Simulation summary

According to r2SCAN, ZrTiIr (Imma) has a crystallographic density D<sub>x</sub> of 10.48 g/cm^3, a ΔE vs. competing phases of -48 meV per atom, a cohesive energy E<sub>c</sub> of 6.67 eV atom⁻¹ and a DOS at the Fermi level of 0.72 per eV per atom.

According to HSE06, Ca<sub>3</sub>Bi<sub>8</sub>MgSn<sub>4</sub>O<sub>24</sub> (R3) (no spin) has a crystallographic density D<sub>x</sub> of 7.53 g/cm^3.

At the r²SCAN+rVV10 level, La<sub>10</sub>Cu<sub>2</sub>Sn<sub>3</sub>Bi<sub>3</sub> (P-62m) shows a crystallographic density D<sub>x</sub> of 7.45 g/cm^3, a ΔE vs. competing phases of 22 meV per atom, a cohesive energy E<sub>c</sub> of 4.64 eV atom⁻¹ and a DOS at the Fermi level of 0.60 per eV per atom.

According to r2SCAN, Ga<sub>4</sub>TiO<sub>8</sub> (Cmc2<sub>1</sub>) (no spin) has a crystallographic density D<sub>x</sub> of 5.62 g/cm^3 and a cohesive energy E<sub>c</sub> of 5.31 eV atom⁻¹.

According to r2SCAN, MnNb<sub>4</sub>S<sub>8</sub> (P6<sub>3</sub>/mmc) has a crystallographic density D<sub>x</sub> of 4.65 g/cm^3, a ΔE vs. competing phases of -10 meV per atom, a cohesive energy E<sub>c</sub> of 5.35 eV atom⁻¹ and a DOS at the Fermi level of 0.39 per eV per atom. In the lab, Mn0.25NbS2 (alloy, hexagonal, P63/mmc) shows a density of 4.65 g/cm³.

At the r2SCAN level, Heusler Co<sub>2</sub>MnSi shows a crystallographic density D<sub>x</sub> of 7.66 g/cm^3, a ΔE vs. competing phases of -122 meV per atom, a cohesive energy E<sub>c</sub> of 4.83 eV atom⁻¹ and a DOS at the Fermi level of 0.28 per eV per atom.

According to PBEsol, LuRh<sub>3</sub>B (Pm-3m) has a crystallographic density D<sub>x</sub> of 11.74 g/cm^3, a ΔE vs. competing phases of -48 meV per atom and a DOS at the Fermi level of 0.71 per eV per atom.

According to r²SCAN+U, FeVSbO6 (P42nm) has a crystallographic density D<sub>x</sub> of 5.63 g/cm^3 and a ΔE vs. competing phases of -3 meV per atom.

According to r2SCAN, Sm<sub>2</sub>CuS (Cmcm) has a crystallographic density D<sub>x</sub> of 7.15 g/cm^3, a ΔE vs. competing phases of 7 meV per atom and a DOS at the Fermi level of 0.52 per eV per atom.

At the r²SCAN+rVV10 level, antiperovskite Y3TlC (Pm-3m) shows a crystallographic density D<sub>x</sub> of 6.85 g/cm^3, a ΔE vs. competing phases of -169 meV per atom, a cohesive energy E<sub>c</sub> of 5.28 eV atom⁻¹ and a DOS at the Fermi level of 0.05 per eV per atom.

According to r2SCAN, ErAl<sub>2</sub>Si<sub>2</sub> (P-3m1) has a crystallographic density D<sub>x</sub> of 4.71 g/cm^3, a ΔE vs. competing phases of 3 meV per atom and a DOS at the Fermi level of 0.29 per eV per atom.

At the r2SCAN level, Ti<sub>3</sub>VO (Pm-3m) (no spin) shows a crystallographic density D<sub>x</sub> of 5.12 g/cm^3, a cohesive energy E<sub>c</sub> of 5.44 eV atom⁻¹ and a DOS at the Fermi level of 0.537 per eV per atom.

At the r2SCAN level, LaCu2Al3 (P6/mmm) shows a crystallographic density D<sub>x</sub> of 5.45 g/cm^3, a ΔE vs. competing phases of -13 meV per atom, a cohesive energy E<sub>c</sub> of 4.23 eV atom⁻¹ and a DOS at the Fermi level of 0.30 per eV per atom.

At the r²SCAN+rVV10 level, RbAuS<sub>3</sub> (C2/c) shows a crystallographic density D<sub>x</sub> of 4.69 g/cm^3, a ΔE vs. competing phases of 34 meV per atom and a cohesive energy E<sub>c</sub> of 3.30 eV atom⁻¹.

According to r2SCAN, Sc<sub>2</sub>NiIr<sub>5</sub>B<sub>2</sub> (P4/mbm) has a crystallographic density D<sub>x</sub> of 14.37 g/cm^3, a ΔE vs. competing phases of 28 meV per atom, a cohesive energy E<sub>c</sub> of 6.82 eV atom⁻¹ and a DOS at the Fermi level of 0.31 per eV per atom.

According to r²SCAN+rVV10, Bi<sub>3</sub>AsTe<sub>6</sub> (P2<sub>1</sub>/m) has a crystallographic density D<sub>x</sub> of 6.97 g/cm^3, a ΔE vs. competing phases of 57 meV per atom and a cohesive energy E<sub>c</sub> of 2.72 eV atom⁻¹.

According to r²SCAN+rVV10, La<sub>2</sub>SbBr<sub>2</sub> (R-3m) has a crystallographic density D<sub>x</sub> of 5.34 g/cm^3, a ΔE vs. competing phases of 12 meV per atom, a cohesive energy E<sub>c</sub> of 4.71 eV atom⁻¹ and a DOS at the Fermi level of 0.37 per eV per atom.

According to r2SCAN, CuAuS (Cmcm) has a crystallographic density D<sub>x</sub> of 7.86 g/cm^3 and a cohesive energy E<sub>c</sub> of 3.58 eV atom⁻¹.

According to r²SCANh, Ca<sub>8</sub>CrGe<sub>7</sub>O<sub>24</sub> (P-1) has a crystallographic density D<sub>x</sub> of 5.11 g/cm^3 and a ΔE vs. competing phases of 76 meV per atom.

According to r²SCAN+U, Na<sub>3</sub>MnO<sub>4</sub> (Pmn2<sub>1</sub>) has a crystallographic density D<sub>x</sub> of 2.68 g/cm^3 and a ΔE vs. competing phases of 1 meV per atom.

At the r2SCAN level, NaIrB (Fmmm) shows a crystallographic density D<sub>x</sub> of 8.53 g/cm^3, a ΔE vs. competing phases of 44 meV per atom and a DOS at the Fermi level of 0.32 per eV per atom.

At the r2SCAN level, RbMo3Se3 (P63/m, #176) shows a crystallographic density D<sub>x</sub> of 5.87 g/cm^3, a ΔE vs. competing phases of -83 meV per atom and a cohesive energy E<sub>c</sub> of 4.46 eV atom⁻¹.

At the r²SCAN+rVV10 level, BiNi<sub>2</sub>InO<sub>6</sub> (R3) shows a crystallographic density D<sub>x</sub> of 7.87 g/cm^3, a ΔE vs. competing phases of 47 meV per atom, a cohesive energy E<sub>c</sub> of 4.54 eV atom⁻¹ and a DOS at the Fermi level of 0.03 per eV per atom.

At the r²SCAN+rVV10 level, CuHg8Zn3Se12 (P1) shows a crystallographic density D<sub>x</sub> of 7.41 g/cm^3, a ΔE vs. competing phases of 33 meV per atom, a cohesive energy E<sub>c</sub> of 2.34 eV atom⁻¹ and a DOS at the Fermi level of 0.27 per eV per atom.